DFT results

When the band of the C-C stretch of CH bonded to two C and Ru (the higher in wavenumber of 2 such; 2 modes per cell) at the reacting site after the step O-H* + RuCp2 → O-Ru(C5H5)* + CpH on SiO<sub>2</sub>(101) (α-cristobalite, 4.9 single silanols/nm²) (1.6 nm² cell) is calculated with r2SCAN+rVV10 (remark: such values missed their lab check in r2SCAN+rVV10; the product may have lower forms), the intensity-weighted average harmonic wavenumber is 1370 cm⁻¹ and the harmonic frequency of the deuterated isotopologue (D replacing H) is 1343 cm⁻¹.
When the gas-phase reaction SbCl2 → SbCl + Cl is calculated with a collision-limit estimate on ωB97M(2)//PBE0-D3(BJ) (remark: not checked against measurements), the upper limit of log10 k∞ (k∞ in s⁻¹) at 200 °C is -19.1, the upper limit of log10 k∞ (k∞ in s⁻¹) at 300 °C is -13.1 and the upper limit of log10 k∞ (k∞ in s⁻¹) at 400 °C is -8.8.
We ran RPBE on diffusion of the pair of substitutional Al and a vacancy on Ti sites in bulk rock-salt TiN (remark: not checked against measurements) and found that its E<sub>m</sub> is 3.48 eV.
When the electron-induced dipolar dissociation of gaseous ICl<sub>3</sub> into Cl⁻ and ICl<sub>2</sub>⁺ is calculated with PBE0-D3(BJ)//ωB97X-D3(BJ) (remark: not checked against measurements), the 0 K thermochemical threshold energy is 7.14 eV.
We ran ωB97M-V//ωB97X-D3(BJ) on the gas-phase dissociative electron attachment e⁻ + GaMe3(NHMe2) → GaMe3⁻ + HNMe2 (remark: not checked against measurements) and found that its 0 K thermochemical threshold energy is 1.05 eV.
When a tin–vacancy defect pair (Sn<sub>In</sub>–Va<sub>Ga</sub>) in monoclinic InGaZnO<sub>4</sub> (IGZO) [P2/m] (Ga and Zn ordered in rows, charge -1, spin 1/2, on the In site with 6 O at a mean 2.19 Å, about C1 symmetry, nucleus: In with 6 O at 2.13 to 2.31 Å, 4.82 Å from the atom with the most spin) is calculated with HSE06, the ¹¹⁵In nuclear quadrupole coupling constant is 218 MHz, the η<sub>EFG</sub> is 0.47 and the N↑ − N↓ in the atom's Voronoi cell is 0.000 electrons.
We ran r²SCAN on a Ga atom (neighbours O at 1.82, 1.83, 1.87 and 1.89 Å; nearest metal Zn at 2.93 Å) in amorphous In-Ga-Zn-O (In:Ga:Zn = 5:1:6) (defect-free, quenched sample 1) (remark: not checked against measurements; a learned potential made the glass) and found that its initial-state ΔBE(Ga 1s) vs. the Ga mean in the defect-free film is 0.19 eV.
We ran rev-vdW-DF2 on r2SCAN+rVV10 geometries on one Ar atom on defective freestanding ML h-BN (single V_N) (the relaxed defect's two sides differ, and one is called the upper) (remark: r2SCAN+rVV10 missed its lab check on the few such cases measured; partly strain, at r2SCAN+rVV10's lattice constant) and found that its permeation transition-state energy relative to the gas phase is 8.65 eV and its barrier to pass through the sheet from its physisorption well on the upper side is 8.75 eV.
We ran HSE06 ΔSCF on r2SCAN+rVV10 geometries on a surface Hf atom (bonded to 6 O, and to N of the adsorbate; 3.1 Å below the adsorbate-free surface's top heavy atom) beside intact adsorbed benzotriazole on a-HfO<sub>2</sub> (6.7 OH/nm²) (coverage 0.84 per nm²) (remark: its lab check passed, but had no case like this; one small patch, and a learned potential made the glass; less sure for a transition metal in a compound) and found that its Hf 4f7/2 relative binding energy (substrate line set to zero) is 0.34 eV.
When an M-phase (P21/c) Hf<sub>0.5</sub>Zr<sub>0.5</sub>O<sub>2</sub> (100) film with 6 layers of metal ions and vacuum on both sides (Hf and Zr in alternate planes, at +3% biaxial strain, bare) is calculated with r2SCAN+rVV10 (remark: not checked against measurements), the bond length averaged over cation layer 1 as counted from each of the two surfaces is 2.080 Å, the bond length averaged over cation layer 2 as counted from each of the two surfaces is 2.146 Å and the bond length averaged over cation layer 3 as counted from each of the two surfaces is 2.151 Å.
When a 6-atom Cu cluster on monolayer WSe2 (lowest form found, unreacted with the surface) is calculated with HSE06+D3(BJ)//r2SCAN+rVV10 (remark: the same calculation in r2SCAN+rVV10 missed its lab check), the per-atom dissociation energy of the supported cluster into isolated adatoms is 1.18 eV, the binding energy per atom relative to free atoms (positive = bound) is 2.23 eV and the energy cost of dividing into two surface-bound clusters with 4 and 2 atoms is 2.40 eV.
When a single gas-phase pair of neutral Ar and Ru atoms (lowest electronic state found, head-on collision, by centre-of-mass energy) is calculated with scalar-relativistic PBE0 (remark: not checked against measurements), the distance of closest approach at 1000 eV is 0.563 Å and the distance of closest approach at 3000 eV is 0.3852 Å.